Relaxed structures from a DFT study of Ti at the coincidence interface of Cu(111) with W(110)

They can include metastable forms and reference structures, such as a clean host or a free molecule. Learned potentials proposed many of the starting structures, and made any amorphous part.

A periodic cell (Cu119TiW64), relaxed in r2SCAN with the first 36 atoms held:
184
Lattice="0 8.7579 0 -12.641 0 0 0 0.7303 21.6054" pbc="T T T"
W -0.008 2.207 18.65
W -1.585 4.397 18.65
W -0.008 6.586 18.65
W -1.585 8.776 18.65
W -6.326 2.131 18.687
W -9.49 2.154 18.694
W -3.163 2.186 18.675
W -7.908 4.32 18.687
W -4.744 4.343 18.694
W -11.07 4.376 18.675
W -9.49 6.533 18.694
W -6.326 6.51 18.687
W -3.163 6.565 18.675
W -7.908 8.699 18.687
W -4.744 8.722 18.694
W -11.07 8.755 18.675
Cu -0.149 0.766 20.852
Cu -2.719 0.875 20.915
Cu -7.755 1.314 20.92
Cu -1.443 2.955 20.852
Cu -11.514 3.065 20.915
Cu -6.479 3.503 20.92
Cu -0.149 5.145 20.852
Cu -2.719 5.254 20.915
Cu -7.755 5.693 20.92
Cu -1.443 7.334 20.852
Cu -11.514 7.444 20.915
Cu -6.479 7.882 20.92
Cu -10.264 1.044 20.977
Cu -5.219 1.21 20.967
Cu -3.969 3.233 20.977
Cu -9.015 3.4 20.967
Cu -10.264 5.423 20.977
Cu -5.219 5.589 20.967
Cu -3.969 7.612 20.977
Cu -9.015 7.779 20.967
Cu -0.162 1.7 1.343
Cu -1.434 3.885 1.338
Cu -0.161 6.079 1.344
Cu -1.434 8.266 1.342
Cu -2.709 1.732 1.375
Cu -10.251 1.796 1.417
Cu -7.74 1.885 1.432
Cu -5.251 1.851 1.437
Cu -11.528 3.923 1.377
Cu -8.985 4.046 1.436
Cu -3.987 3.983 1.414
Cu -6.5 4.075 1.429
Cu -2.709 6.112 1.376
Cu -10.251 6.176 1.417
Cu -5.25 6.231 1.438
Cu -7.739 6.263 1.436
Cu -11.528 8.302 1.378
Cu -8.987 8.422 1.441
Cu -3.987 8.362 1.416
Cu -6.5 8.452 1.433
Cu -11.545 1.035 3.428
Cu -1.432 1.016 3.404
Cu -2.697 3.223 3.427
Cu -0.169 3.208 3.408
Cu -11.545 5.413 3.43
Cu -1.431 5.388 3.401
Cu -2.698 7.6 3.429
Cu -0.17 7.584 3.409
Cu -9.009 1.086 3.499
Cu -6.494 1.097 3.509
Cu -3.967 1.058 3.463
Cu -10.27 3.256 3.457
Cu -7.75 3.289 3.509
Cu -5.24 3.278 3.487
Cu -3.965 5.437 3.465
Cu -9.011 5.468 3.498
Cu -6.492 5.478 3.51
Cu -10.277 7.631 3.469
Cu -7.749 7.666 3.513
Cu -5.232 7.653 3.498
Cu -10.293 0.318 5.528
Cu -2.684 0.288 5.485
Cu -0.172 0.275 5.474
Cu -11.544 2.487 5.475
Cu -3.961 2.51 5.5
Cu -1.426 2.468 5.473
Cu -10.287 4.699 5.522
Cu -2.685 4.665 5.496
Cu -0.17 4.654 5.486
Cu -1.427 6.826 5.462
Cu -11.556 6.859 5.499
Cu -3.948 6.882 5.524
Cu -5.217 0.341 5.555
Cu -7.753 0.359 5.576
Cu -9.018 2.536 5.555
Cu -6.49 2.55 5.569
Cu -7.752 4.743 5.569
Cu -5.219 4.721 5.553
Cu -9.021 6.917 5.56
Cu -6.486 6.929 5.575
Cu -2.688 1.722 7.529
Cu -0.161 1.694 7.533
Cu -1.425 8.214 7.526
Cu -10.3 1.776 7.57
Cu -5.22 1.831 7.595
Cu -7.759 1.872 7.632
Cu -11.562 3.908 7.552
Cu -1.421 3.863 7.572
Cu -9.027 4.032 7.602
Cu -3.94 3.951 7.569
Cu -6.489 4.062 7.627
Cu -2.676 6.074 7.568
Cu -0.178 6.05 7.576
Cu -10.307 6.155 7.576
Cu -5.211 6.211 7.605
Cu -7.757 6.253 7.632
Cu -11.584 8.283 7.57
Cu -3.922 8.335 7.582
Cu -9.034 8.407 7.609
Cu -6.485 8.439 7.631
Cu -11.483 0.919 9.636
Cu -4.022 1.058 9.617
Cu -2.735 3.11 9.645
Cu -10.252 3.254 9.617
Cu -11.498 5.276 9.648
Cu -4.007 5.394 9.627
Cu -10.269 7.637 9.624
Ti -1.444 0.78 9.709
Cu -9.009 1.231 9.684
Cu -6.505 1.321 9.73
Cu -0.13 3.041 9.673
Cu -5.246 3.386 9.659
Cu -7.76 3.528 9.731
Cu -1.449 5.186 9.705
Cu -9.02 5.617 9.68
Cu -6.489 5.708 9.728
Cu -0.132 7.333 9.712
Cu -2.757 7.41 9.666
Cu -5.23 7.777 9.662
Cu -7.761 7.901 9.734
W -11.063 2.189 11.896
W -4.721 2.165 11.916
W -9.466 4.339 11.925
W -6.314 4.324 11.946
W -12.637 4.41 11.918
W -3.147 4.395 11.914
W -7.888 6.513 11.95
W -4.741 6.537 11.921
W -11.033 6.555 11.911
W -1.567 6.618 11.925
W -9.475 8.72 11.928
W -6.303 8.704 11.944
W -3.163 8.761 11.935
W -7.89 2.138 11.955
W -1.573 2.208 11.964
W -12.598 8.775 11.952
W -12.626 2.194 14.178
W -9.476 2.163 14.173
W -6.316 2.153 14.18
W -3.166 2.185 14.181
W -7.897 4.343 14.184
W -11.056 4.367 14.161
W -4.735 4.356 14.171
W -1.576 4.384 14.165
W -9.476 6.541 14.175
W -6.314 6.532 14.181
W -12.635 6.566 14.168
W -3.157 6.557 14.169
W -11.055 8.748 14.167
W -7.897 8.719 14.183
W -4.736 8.735 14.173
W -1.579 8.761 14.18
W -11.059 2.179 16.43
W -7.902 2.151 16.446
W -4.741 2.165 16.441
W -1.581 2.193 16.426
W -6.32 4.341 16.445
W -12.639 4.381 16.423
W -9.48 4.352 16.44
W -3.162 4.371 16.435
W -7.9 6.529 16.447
W -4.74 6.543 16.441
W -11.059 6.558 16.429
W -1.582 6.569 16.424
W -9.479 8.73 16.443
W -6.32 8.72 16.447
W -3.162 8.748 16.435
W -12.638 8.758 16.425

A periodic cell (Cu119TiW64), relaxed in r2SCAN with the first 36 atoms held:
184
Lattice="0 8.7579 0 -12.641 0 0 0 0.7303 21.6054" pbc="T T T"
W -0.008 2.207 18.65
W -1.585 4.397 18.65
W -0.008 6.586 18.65
W -1.585 8.776 18.65
W -6.326 2.131 18.687
W -9.49 2.154 18.694
W -3.163 2.186 18.675
W -7.908 4.32 18.687
W -4.744 4.343 18.694
W -11.07 4.376 18.675
W -9.49 6.533 18.694
W -6.326 6.51 18.687
W -3.163 6.565 18.675
W -7.908 8.699 18.687
W -4.744 8.722 18.694
W -11.07 8.755 18.675
Cu -0.149 0.766 20.852
Cu -2.719 0.875 20.915
Cu -7.755 1.314 20.92
Cu -1.443 2.955 20.852
Cu -11.514 3.065 20.915
Cu -6.479 3.503 20.92
Cu -0.149 5.145 20.852
Cu -2.719 5.254 20.915
Cu -7.755 5.693 20.92
Cu -1.443 7.334 20.852
Cu -11.514 7.444 20.915
Cu -6.479 7.882 20.92
Cu -10.264 1.044 20.977
Cu -5.219 1.21 20.967
Cu -3.969 3.233 20.977
Cu -9.015 3.4 20.967
Cu -10.264 5.423 20.977
Cu -5.219 5.589 20.967
Cu -3.969 7.612 20.977
Cu -9.015 7.779 20.967
Cu -0.15 1.711 1.343
Cu -1.421 3.903 1.34
Cu -0.15 6.091 1.346
Cu -1.423 8.28 1.343
Cu -2.697 1.745 1.375
Cu -10.237 1.807 1.413
Cu -7.726 1.895 1.43
Cu -5.237 1.863 1.438
Cu -11.518 3.936 1.374
Cu -3.974 3.996 1.417
Cu -8.972 4.054 1.436
Cu -6.484 4.082 1.433
Cu -2.697 6.124 1.377
Cu -10.236 6.186 1.415
Cu -5.238 6.241 1.441
Cu -7.725 6.272 1.433
Cu -11.515 8.313 1.377
Cu -8.972 8.431 1.437
Cu -3.975 8.373 1.418
Cu -6.484 8.46 1.433
Cu -1.407 1.04 3.407
Cu -11.517 1.056 3.427
Cu -2.669 3.248 3.421
Cu -0.144 3.232 3.405
Cu -11.516 5.437 3.429
Cu -1.409 5.421 3.409
Cu -2.675 7.623 3.433
Cu -0.143 7.61 3.406
Cu -8.983 1.103 3.489
Cu -6.468 1.116 3.504
Cu -3.943 1.081 3.464
Cu -10.254 3.274 3.453
Cu -7.724 3.307 3.509
Cu -5.208 3.296 3.498
Cu -8.981 5.484 3.499
Cu -6.468 5.489 3.513
Cu -3.945 5.461 3.472
Cu -10.247 7.649 3.465
Cu -7.722 7.68 3.511
Cu -5.211 7.67 3.501
Cu -10.247 0.344 5.521
Cu -2.651 0.326 5.491
Cu -0.132 0.313 5.474
Cu -5.184 0.367 5.546
Cu -11.519 2.516 5.485
Cu -3.901 2.545 5.501
Cu -1.385 2.506 5.47
Cu -8.998 2.562 5.531
Cu -10.249 4.724 5.521
Cu -2.649 4.707 5.49
Cu -0.132 4.698 5.471
Cu -11.513 6.895 5.49
Cu -3.919 6.917 5.531
Cu -1.389 6.885 5.474
Cu -7.715 0.377 5.563
Cu -6.449 2.571 5.568
Cu -5.188 4.744 5.573
Cu -7.71 4.754 5.593
Cu -8.977 6.934 5.564
Cu -6.45 6.938 5.577
Cu -2.604 1.77 7.54
Cu -11.526 3.949 7.548
Cu -1.365 3.93 7.544
Cu -2.615 6.152 7.547
Cu -1.367 8.305 7.547
Cu -0.128 1.732 7.554
Cu -10.277 1.806 7.564
Cu -7.747 1.89 7.585
Cu -5.126 1.869 7.571
Cu -3.874 4.015 7.58
Cu -8.994 4.051 7.613
Cu -0.127 6.111 7.553
Cu -10.263 6.186 7.572
Cu -5.165 6.237 7.623
Cu -7.705 6.256 7.65
Cu -11.523 8.325 7.551
Cu -8.979 8.43 7.614
Cu -3.89 8.39 7.584
Cu -6.434 8.457 7.628
Cu -6.433 4.042 7.689
Cu -11.503 0.941 9.646
Cu -3.835 1.152 9.623
Cu -2.607 3.178 9.615
Cu -10.257 3.286 9.62
Cu -11.494 5.317 9.639
Cu -3.841 5.571 9.636
Cu -2.608 7.572 9.618
Cu -10.259 7.674 9.618
Cu -1.353 0.872 9.672
Cu -9.026 1.262 9.665
Cu -0.105 3.042 9.68
Cu -5.065 3.554 9.729
Cu -1.366 5.25 9.666
Cu -9.021 5.665 9.688
Cu -0.105 7.418 9.678
Cu -5.127 7.849 9.696
Cu -7.726 7.903 9.732
Ti -6.424 1.454 9.759
Cu -7.769 3.621 9.771
Cu -6.413 5.76 9.757
W -11.057 2.19 11.913
W -1.592 2.204 11.912
W -6.33 4.285 11.95
W -9.501 4.352 11.927
W -3.152 4.368 11.909
W -0.002 4.399 11.916
W -4.749 6.508 11.935
W -11.064 6.57 11.91
W -1.582 6.585 11.912
W -9.466 8.719 11.908
W -3.175 8.74 11.901
W 0.001 8.772 11.922
W -7.933 2.131 11.981
W -4.731 2.141 11.957
W -7.896 6.497 11.953
W -6.321 8.697 11.991
W -6.324 2.145 14.204
W -9.486 2.161 14.175
W -3.167 2.171 14.164
W -0.005 2.189 14.158
W -7.907 4.342 14.192
W -4.744 4.348 14.18
W -11.066 4.368 14.165
W -1.586 4.376 14.157
W -9.487 6.541 14.172
W -6.326 6.521 14.19
W -3.166 6.55 14.161
W -0.004 6.566 14.159
W -11.065 8.746 14.161
W -7.915 8.713 14.201
W -4.738 8.721 14.193
W -1.585 8.755 14.155
W -11.065 2.178 16.431
W -4.743 2.16 16.447
W -1.584 2.189 16.421
W -9.486 4.351 16.44
W -3.167 4.366 16.429
W -0.004 4.38 16.42
W -4.744 6.537 16.445
W -11.066 6.557 16.429
W -1.585 6.567 16.419
W -9.486 8.73 16.441
W -3.165 8.744 16.43
W -0.003 8.757 16.419
W -7.908 2.149 16.452
W -6.324 4.338 16.451
W -7.907 6.526 16.451
W -6.325 8.715 16.453

A periodic cell (Cu119TiW64), relaxed in r2SCAN with the first 36 atoms held:
184
Lattice="0 8.7579 0 -12.641 0 0 0 0.7303 21.6054" pbc="T T T"
W -0.008 2.207 18.65
W -1.585 4.397 18.65
W -0.008 6.586 18.65
W -1.585 8.776 18.65
W -6.326 2.131 18.687
W -9.49 2.154 18.694
W -3.163 2.186 18.675
W -7.908 4.32 18.687
W -4.744 4.343 18.694
W -11.07 4.376 18.675
W -9.49 6.533 18.694
W -6.326 6.51 18.687
W -3.163 6.565 18.675
W -7.908 8.699 18.687
W -4.744 8.722 18.694
W -11.07 8.755 18.675
Cu -0.149 0.766 20.852
Cu -2.719 0.875 20.915
Cu -7.755 1.314 20.92
Cu -1.443 2.955 20.852
Cu -11.514 3.065 20.915
Cu -6.479 3.503 20.92
Cu -0.149 5.145 20.852
Cu -2.719 5.254 20.915
Cu -7.755 5.693 20.92
Cu -1.443 7.334 20.852
Cu -11.514 7.444 20.915
Cu -6.479 7.882 20.92
Cu -10.264 1.044 20.977
Cu -5.219 1.21 20.967
Cu -3.969 3.233 20.977
Cu -9.015 3.4 20.967
Cu -10.264 5.423 20.977
Cu -5.219 5.589 20.967
Cu -3.969 7.612 20.977
Cu -9.015 7.779 20.967
Cu -0.171 1.701 1.345
Cu -1.443 3.89 1.343
Cu -0.171 6.08 1.343
Cu -1.443 8.269 1.343
Cu -2.718 1.731 1.374
Cu -10.261 1.798 1.42
Cu -7.753 1.885 1.435
Cu -5.262 1.851 1.435
Cu -11.539 3.925 1.379
Cu -8.999 4.045 1.442
Cu -3.998 3.983 1.412
Cu -6.511 4.073 1.43
Cu -2.718 6.108 1.37
Cu -10.259 6.18 1.417
Cu -5.262 6.23 1.435
Cu -7.753 6.266 1.43
Cu -11.538 8.306 1.378
Cu -8.998 8.424 1.444
Cu -3.998 8.363 1.413
Cu -6.51 8.453 1.431
Cu -11.564 1.04 3.434
Cu -1.451 1.018 3.41
Cu -2.717 3.223 3.423
Cu -0.189 3.211 3.41
Cu -11.558 5.422 3.424
Cu -1.45 5.399 3.408
Cu -2.716 7.595 3.419
Cu -0.188 7.589 3.41
Cu -9.029 1.09 3.502
Cu -6.513 1.098 3.509
Cu -3.986 1.057 3.46
Cu -10.295 3.256 3.471
Cu -7.77 3.289 3.511
Cu -5.254 3.272 3.49
Cu -3.986 5.437 3.459
Cu -9.03 5.471 3.501
Cu -6.52 5.48 3.499
Cu -10.296 7.638 3.47
Cu -7.767 7.669 3.511
Cu -5.252 7.652 3.493
Cu -10.318 0.33 5.531
Cu -2.712 0.272 5.471
Cu -0.202 0.284 5.487
Cu -11.586 2.489 5.501
Cu -3.977 2.501 5.507
Cu -1.457 2.467 5.476
Cu -10.316 4.707 5.529
Cu -5.259 4.723 5.528
Cu -2.711 4.669 5.483
Cu -0.191 4.668 5.465
Cu -1.454 6.848 5.484
Cu -11.579 6.87 5.494
Cu -3.978 6.875 5.517
Cu -5.245 0.341 5.551
Cu -7.779 0.365 5.575
Cu -9.049 2.54 5.562
Cu -6.515 2.548 5.572
Cu -7.785 4.744 5.573
Cu -9.046 6.924 5.557
Cu -6.515 6.927 5.573
Cu -2.711 1.672 7.527
Cu -1.445 3.882 7.542
Cu -3.984 3.961 7.538
Cu -0.231 1.69 7.577
Cu -10.348 1.791 7.583
Cu -5.235 1.829 7.606
Cu -7.795 1.878 7.635
Cu -11.603 3.919 7.556
Cu -9.07 4.039 7.614
Cu -6.534 4.059 7.618
Cu -2.704 6.077 7.564
Cu -0.208 6.077 7.553
Cu -10.339 6.175 7.576
Cu -5.249 6.192 7.597
Cu -7.797 6.259 7.634
Cu -1.462 8.244 7.578
Cu -11.608 8.301 7.558
Cu -3.975 8.307 7.567
Cu -9.067 8.421 7.611
Cu -6.522 8.441 7.627
Cu -11.569 0.941 9.635
Cu -4.076 0.953 9.623
Cu -10.315 3.295 9.64
Cu -5.321 3.399 9.647
Cu -11.559 5.319 9.626
Cu -4.02 5.416 9.626
Cu -10.32 7.681 9.631
Cu -5.307 7.708 9.648
Cu -1.476 0.76 9.723
Cu -9.075 1.263 9.693
Cu -6.539 1.317 9.715
Ti -2.77 3.026 9.698
Cu -0.161 3.017 9.68
Cu -7.826 3.534 9.743
Cu -1.452 5.226 9.674
Cu -9.078 5.647 9.691
Cu -6.55 5.675 9.717
Cu -2.771 7.445 9.662
Cu -0.173 7.398 9.684
Cu -7.809 7.918 9.738
W -7.872 2.132 11.949
W -11.039 2.173 11.919
W -4.715 2.172 11.923
W -9.462 4.34 11.937
W -6.299 4.333 11.946
W -12.636 4.395 11.902
W -11.037 6.551 11.909
W -4.722 6.559 11.919
W -1.567 6.599 11.918
W -9.456 8.715 11.933
W -6.304 8.71 11.939
W -12.6 8.762 11.92
W -3.13 8.79 11.912
W -1.512 2.208 11.968
W -3.151 4.382 11.958
W -7.884 6.512 11.951
W -12.626 2.188 14.167
W -9.469 2.159 14.176
W -6.307 2.155 14.181
W -3.156 2.182 14.183
W -7.89 4.34 14.182
W -11.048 4.366 14.165
W -4.737 4.361 14.186
W -1.56 4.383 14.18
W -9.47 6.54 14.177
W -6.307 6.535 14.18
W -12.629 6.566 14.156
W -3.149 6.564 14.166
W -11.047 8.742 14.168
W -7.888 8.72 14.182
W -4.727 8.735 14.171
W -1.57 8.755 14.168
W -11.053 2.177 16.433
W -7.896 2.151 16.447
W -4.737 2.164 16.444
W -1.577 2.19 16.427
W -6.317 4.343 16.446
W -12.635 4.379 16.421
W -9.477 4.351 16.442
W -3.158 4.372 16.435
W -7.897 6.53 16.445
W -4.737 6.545 16.444
W -11.055 6.556 16.43
W -1.577 6.571 16.423
W -9.475 8.729 16.442
W -6.315 8.721 16.445
W -3.159 8.748 16.433
W -12.635 8.757 16.421

A periodic cell (Cu119TiW64), relaxed in r2SCAN with the first 36 atoms held:
184
Lattice="0 8.7579 0 -12.641 0 0 0 0.7303 21.6054" pbc="T T T"
W -0.008 2.207 18.65
W -1.585 4.397 18.65
W -0.008 6.586 18.65
W -1.585 8.776 18.65
W -6.326 2.131 18.687
W -9.49 2.154 18.694
W -3.163 2.186 18.675
W -7.908 4.32 18.687
W -4.744 4.343 18.694
W -11.07 4.376 18.675
W -9.49 6.533 18.694
W -6.326 6.51 18.687
W -3.163 6.565 18.675
W -7.908 8.699 18.687
W -4.744 8.722 18.694
W -11.07 8.755 18.675
Cu -0.149 0.766 20.852
Cu -2.719 0.875 20.915
Cu -7.755 1.314 20.92
Cu -1.443 2.955 20.852
Cu -11.514 3.065 20.915
Cu -6.479 3.503 20.92
Cu -0.149 5.145 20.852
Cu -2.719 5.254 20.915
Cu -7.755 5.693 20.92
Cu -1.443 7.334 20.852
Cu -11.514 7.444 20.915
Cu -6.479 7.882 20.92
Cu -10.264 1.044 20.977
Cu -5.219 1.21 20.967
Cu -3.969 3.233 20.977
Cu -9.015 3.4 20.967
Cu -10.264 5.423 20.977
Cu -5.219 5.589 20.967
Cu -3.969 7.612 20.977
Cu -9.015 7.779 20.967
Cu -0.141 1.71 1.343
Cu -1.413 3.899 1.341
Cu -0.139 6.091 1.341
Cu -1.414 8.279 1.342
Cu -2.688 1.743 1.378
Cu -10.227 1.806 1.414
Cu -7.714 1.892 1.431
Cu -5.227 1.86 1.44
Cu -11.506 3.933 1.377
Cu -3.964 3.995 1.417
Cu -8.963 4.053 1.433
Cu -6.474 4.083 1.433
Cu -2.688 6.124 1.377
Cu -10.229 6.186 1.412
Cu -5.227 6.239 1.44
Cu -7.714 6.273 1.432
Cu -11.505 8.313 1.378
Cu -8.962 8.432 1.435
Cu -3.966 8.373 1.419
Cu -6.474 8.46 1.435
Cu -1.389 1.037 3.409
Cu -11.499 1.056 3.426
Cu -2.656 3.243 3.428
Cu -0.126 3.228 3.406
Cu -11.501 5.436 3.426
Cu -1.384 5.419 3.399
Cu -2.658 7.623 3.433
Cu -0.126 7.61 3.405
Cu -8.963 1.103 3.494
Cu -6.449 1.111 3.513
Cu -3.927 1.078 3.47
Cu -10.23 3.27 3.462
Cu -7.706 3.303 3.504
Cu -5.191 3.293 3.494
Cu -8.97 5.485 3.484
Cu -6.45 5.495 3.512
Cu -3.924 5.46 3.468
Cu -10.228 7.649 3.464
Cu -7.705 7.683 3.514
Cu -5.192 7.666 3.499
Cu -10.221 0.343 5.52
Cu -2.624 0.324 5.495
Cu -0.103 0.313 5.475
Cu -11.488 2.509 5.49
Cu -3.888 2.535 5.516
Cu -1.362 2.499 5.475
Cu -10.229 4.722 5.516
Cu -2.611 4.707 5.471
Cu -0.102 4.69 5.473
Cu -11.487 6.894 5.487
Cu -3.893 6.911 5.534
Cu -1.358 6.88 5.468
Cu -7.685 0.38 5.585
Cu -5.158 0.357 5.554
Cu -8.954 2.554 5.555
Cu -6.425 2.569 5.564
Cu -5.156 4.747 5.553
Cu -7.706 4.764 5.551
Cu -8.954 6.932 5.557
Cu -6.421 6.945 5.593
Cu -1.318 3.921 7.538
Cu -3.82 4.014 7.55
Cu -2.568 6.155 7.54
Cu -1.326 8.308 7.54
Cu -0.088 1.724 7.558
Cu -10.226 1.795 7.571
Cu -2.588 1.768 7.555
Cu -7.667 1.897 7.644
Cu -5.126 1.865 7.598
Cu -11.487 3.934 7.558
Cu -8.969 4.045 7.598
Cu -6.438 4.09 7.591
Cu -0.085 6.107 7.552
Cu -10.232 6.176 7.569
Cu -7.682 6.267 7.645
Cu -11.483 8.315 7.554
Cu -8.952 8.422 7.607
Cu -3.854 8.382 7.579
Cu -5.123 6.217 7.655
Cu -6.399 8.451 7.653
Cu -11.437 0.907 9.65
Cu -3.839 1.155 9.636
Cu -10.2 3.247 9.634
Cu -2.541 3.187 9.614
Cu -1.303 5.256 9.649
Cu -10.195 7.625 9.626
Cu -2.547 7.618 9.609
Cu -1.312 0.895 9.66
Cu -8.954 1.228 9.662
Cu -6.401 1.335 9.732
Cu -0.041 3.028 9.691
Cu -7.713 3.551 9.719
Ti -5.116 3.566 9.738
Cu -11.437 5.289 9.652
Cu -8.957 5.607 9.668
Cu -3.751 5.605 9.652
Cu -0.054 7.409 9.681
Cu -7.702 7.924 9.74
Cu -5.083 7.873 9.707
Cu -6.415 5.818 9.781
W -7.893 2.135 11.928
W -11.065 2.188 11.917
W -1.595 2.193 11.915
W -9.492 4.357 11.931
W -3.177 4.352 11.927
W -0.019 4.396 11.915
W -4.767 6.491 11.928
W -11.074 6.572 11.914
W -1.588 6.573 11.905
W -9.493 8.736 11.923
W -3.172 8.722 11.909
W -0.008 8.775 11.917
W -4.739 2.146 11.97
W -6.383 4.32 11.998
W -7.936 6.526 11.954
W -6.325 8.687 11.952
W -6.341 2.143 14.203
W -9.493 2.163 14.172
W -3.166 2.166 14.178
W -0.01 2.188 14.156
W -7.914 4.341 14.189
W -4.746 4.344 14.197
W -11.073 4.369 14.164
W -1.593 4.373 14.159
W -9.494 6.545 14.178
W -6.332 6.532 14.194
W -3.173 6.549 14.163
W -0.012 6.567 14.157
W -11.071 8.747 14.165
W -7.913 8.722 14.18
W -4.752 8.719 14.178
W -1.593 8.749 14.155
W -11.067 2.178 16.43
W -7.911 2.15 16.447
W -4.748 2.157 16.448
W -1.588 2.186 16.42
W -9.492 4.352 16.444
W -3.168 4.365 16.434
W -0.007 4.378 16.421
W -7.91 6.53 16.447
W -4.747 6.54 16.445
W -11.069 6.558 16.43
W -1.591 6.567 16.419
W -9.491 8.732 16.44
W -3.169 8.742 16.432
W -0.007 8.757 16.419
W -6.329 4.339 16.453
W -6.329 8.716 16.451

A periodic cell (Cu119TiW64), relaxed in r2SCAN with the first 36 atoms held:
184
Lattice="0 8.7579 0 -12.641 0 0 0 0.7303 21.6054" pbc="T T T"
W -0.008 2.207 18.65
W -1.585 4.397 18.65
W -0.008 6.586 18.65
W -1.585 8.776 18.65
W -6.326 2.131 18.687
W -9.49 2.154 18.694
W -3.163 2.186 18.675
W -7.908 4.32 18.687
W -4.744 4.343 18.694
W -11.07 4.376 18.675
W -9.49 6.533 18.694
W -6.326 6.51 18.687
W -3.163 6.565 18.675
W -7.908 8.699 18.687
W -4.744 8.722 18.694
W -11.07 8.755 18.675
Cu -0.149 0.766 20.852
Cu -2.719 0.875 20.915
Cu -7.755 1.314 20.92
Cu -1.443 2.955 20.852
Cu -11.514 3.065 20.915
Cu -6.479 3.503 20.92
Cu -0.149 5.145 20.852
Cu -2.719 5.254 20.915
Cu -7.755 5.693 20.92
Cu -1.443 7.334 20.852
Cu -11.514 7.444 20.915
Cu -6.479 7.882 20.92
Cu -10.264 1.044 20.977
Cu -5.219 1.21 20.967
Cu -3.969 3.233 20.977
Cu -9.015 3.4 20.967
Cu -10.264 5.423 20.977
Cu -5.219 5.589 20.967
Cu -3.969 7.612 20.977
Cu -9.015 7.779 20.967
Cu -0.17 1.704 1.345
Cu -1.442 3.893 1.342
Cu -0.17 6.084 1.344
Cu -1.442 8.271 1.344
Cu -2.716 1.736 1.375
Cu -10.26 1.802 1.42
Cu -7.75 1.887 1.432
Cu -5.261 1.853 1.434
Cu -11.535 3.931 1.378
Cu -8.999 4.048 1.438
Cu -3.996 3.983 1.409
Cu -6.509 4.075 1.431
Cu -2.717 6.115 1.375
Cu -10.259 6.181 1.421
Cu -5.261 6.233 1.434
Cu -7.75 6.266 1.432
Cu -11.536 8.308 1.379
Cu -8.998 8.427 1.441
Cu -3.995 8.363 1.412
Cu -6.509 8.453 1.43
Cu -11.561 1.045 3.434
Cu -1.448 1.025 3.409
Cu -2.713 3.23 3.427
Cu -0.181 3.219 3.403
Cu -11.56 5.427 3.432
Cu -1.446 5.405 3.409
Cu -2.713 7.606 3.428
Cu -0.185 7.596 3.412
Cu -9.027 1.095 3.5
Cu -6.511 1.1 3.504
Cu -3.982 1.062 3.456
Cu -10.293 3.263 3.471
Cu -7.772 3.296 3.502
Cu -5.25 3.276 3.49
Cu -3.984 5.435 3.452
Cu -9.024 5.473 3.501
Cu -6.511 5.481 3.508
Cu -10.291 7.641 3.47
Cu -7.766 7.673 3.51
Cu -5.25 7.654 3.489
Cu -10.314 0.332 5.529
Cu -5.241 0.344 5.537
Cu -2.708 0.295 5.486
Cu -0.199 0.293 5.486
Cu -11.577 2.498 5.497
Cu -3.97 2.506 5.508
Cu -1.441 2.483 5.465
Cu -10.309 4.717 5.527
Cu -5.243 4.716 5.549
Cu -2.707 4.677 5.49
Cu -0.191 4.674 5.477
Cu -11.578 6.88 5.498
Cu -3.972 6.871 5.495
Cu -1.45 6.859 5.486
Cu -7.777 0.369 5.575
Cu -9.048 2.548 5.56
Cu -6.524 2.557 5.551
Cu -7.775 4.746 5.579
Cu -9.042 6.926 5.56
Cu -6.511 6.936 5.572
Cu -2.684 1.722 7.54
Cu -3.961 8.306 7.54
Cu -0.207 1.701 7.562
Cu -10.343 1.797 7.582
Cu -5.256 1.843 7.566
Cu -7.802 1.888 7.63
Cu -11.6 3.932 7.554
Cu -3.954 3.942 7.569
Cu -1.441 3.893 7.551
Cu -9.064 4.05 7.614
Cu -6.519 4.054 7.635
Cu -2.701 6.092 7.561
Cu -0.209 6.086 7.561
Cu -10.336 6.182 7.578
Cu -5.241 6.188 7.585
Cu -7.787 6.267 7.634
Cu -11.607 8.306 7.561
Cu -1.465 8.263 7.583
Cu -9.062 8.428 7.612
Cu -6.508 8.458 7.631
Cu -11.563 0.944 9.642
Cu -2.698 3.123 9.629
Cu -10.327 3.307 9.63
Cu -11.568 5.329 9.631
Cu -4.006 5.408 9.611
Cu -10.32 7.682 9.63
Cu -5.319 7.684 9.624
Cu -1.44 0.802 9.697
Ti -4.03 1.007 9.689
Cu -9.089 1.273 9.698
Cu -6.573 1.353 9.714
Cu -0.178 3.023 9.674
Cu -5.249 3.405 9.672
Cu -7.82 3.535 9.746
Cu -1.448 5.216 9.686
Cu -9.075 5.651 9.691
Cu -6.555 5.652 9.711
Cu -2.76 7.429 9.678
Cu -0.183 7.405 9.688
Cu -7.811 7.925 9.735
W -11.047 2.179 11.912
W -1.579 2.203 11.914
W -9.468 4.339 11.932
W -6.315 4.341 11.948
W -12.622 4.385 11.914
W -3.153 4.38 11.903
W -7.88 6.519 11.948
W -11.036 6.554 11.912
W -4.707 6.554 11.905
W -1.544 6.574 11.928
W -9.453 8.715 11.929
W -6.28 8.715 11.927
W -12.616 8.765 11.93
W -7.888 2.138 11.962
W -4.756 2.163 11.971
W -3.091 8.761 11.973
W -12.629 2.189 14.162
W -9.473 2.16 14.175
W -6.315 2.156 14.193
W -3.142 2.183 14.186
W -7.891 4.344 14.185
W -11.05 4.365 14.166
W -4.728 4.361 14.175
W -1.572 4.376 14.155
W -9.469 6.539 14.175
W -6.307 6.536 14.175
W -12.629 6.562 14.163
W -3.154 6.553 14.169
W -11.048 8.743 14.164
W -7.89 8.719 14.182
W -4.74 8.732 14.191
W -1.567 8.756 14.173
W -11.056 2.177 16.431
W -7.899 2.152 16.447
W -4.738 2.166 16.445
W -1.577 2.19 16.423
W -6.317 4.343 16.447
W -12.637 4.379 16.421
W -9.478 4.352 16.441
W -3.157 4.37 16.433
W -7.898 6.53 16.445
W -4.738 6.542 16.444
W -11.054 6.556 16.43
W -1.577 6.567 16.422
W -9.475 8.73 16.442
W -6.317 8.72 16.448
W -3.158 8.746 16.436
W -12.634 8.756 16.423
